Task: estimate the HSE06-D3(BJ)//r²SCAN+rVV10 result for the reaction Si-H* + AsH3 → Si-AsH2* + H2 on H-terminated Si(110) (one H per top-layer Si atom) (A = 1.25 nm² per cell) (remark: r2SCAN+rVV10 missed its lab check on barriers).
Answer: barrier height measured from the adsorbed state 2.09 eV and saddle-point energy relative to the isolated reactants 1.86 eV

Task: estimate the rev-vdW-DF2//r²SCAN+rVV10 result for the reaction C3H9OSi* + H* → C3H10OSi at a full inhibitor layer of (diethylamino)trimethylsilane (bound by SiMe3(NEt2) + H* → SiC3H9* + C4H11N; 2.8 per nm²) on amorphous SiO2 surface bearing 4.1 OH groups per nm² (A = 1.45 nm² per cell) (remark: r2SCAN+rVV10 missed its lab check on layers' densities and losses; a lower path may exist; an unconfirmed saddle; one patch of a glass that a learned potential made; the slab has a lower form).
Answer: activation barrier 1.40 eV

Q: What does RPBE//r²SCAN+rVV10 give for the reaction BH2* + H* → BH* + H2(g) (elimination from an adsorbed fragment; the group's H leaves with the other site's H) at neighbouring atoms of two dimers in one row (Ge-BH2 and Ge-H) on otherwise H-covered Si(001) with a (2×1) reconstruction (A = 2.36 nm² per surface cell) (remark: not checked against measurements; a lower path may exist; other bonds change too; the surface rearranged as it relaxed)?
A: The activation energy is 2.61 eV.

Q: What does HSE06-D3(BJ)//r²SCAN+rVV10 give for the reaction N-H* + Hf(OiPr)4 → N-Hf(OiPr)3* + iPrOH (Hf(OiPr)4 = tetraisopropoxohafnium) on a-Si3N4 surface bearing 4.3 NH2 groups and 4.3 NH groups per nm² (A = 2.33 nm² per cell) (remark: r2SCAN+rVV10 missed its lab check on barriers; its edge-sharing tetrahedra may be unusually reactive; one patch of a glass that a learned potential made; the slab has a lower form)?
A: The barrier height measured from the adsorbed state is 0.93 eV and the saddle-point energy relative to the isolated reactants is -1.22 eV.